Simulation summary

formula; symmetry; functional; remark; result
C4H6Se4; P21/c; vdW-DF2; -; density of states within about 0.4 eV of the Fermi level 0.223 states/eV per atom
yttrium scandium indium nitride YSc2In2N5; C2/c; LAK; doubtful: it includes the strain energy of another functional's geometry; formation energy -1.17 eV/atom
TiCo4Pt; F-43m; DFT (LDA); -; "elastic constant C44 101.7 GPa; largest spin moment on one atom 1.220 μB; magnetocrystalline anisotropy (positive for an easy axis) 0.000 meV/atom; magnetocrystalline anisotropy per volume (positive for an easy axis) 0.000 MJ/m³; orbital moment of the most magnetic element 0.035 μB; Poisson's ratio (Hill average) 0.316"
IrNi6Cu intermetallic; P4/mmm; DFT (PBEsol); -; "density of states within about 0.2 eV of the Fermi level 1.547 states/eV per atom; spin polarisation near the Fermi level -19.95 %; largest spin moment on one atom 0.444 μB"